compound  symmetry  functional  theoretical least direct gap [eV]
SrSe4Br6  P-1  r2SCAN+rVV10  1.83